formula & system & method & remark & E(singlet) − E(triplet) [eV] \\
\hline
gaseous MoMe(CO)2⁻ & triplet, anion of: dicarbonyl(methyl)molybdenum & r²SCAN-D4//ωB97X-D3(BJ) & a ground state's spin is unsure & -0.04 \\
gaseous TaI3 & name: tantalum triiodide & r²SCAN-D4//ωB97X-D3(BJ) & the singlet is spin-contaminated, so the true gap may differ much; a ground state's spin is unsure & 0.12 \\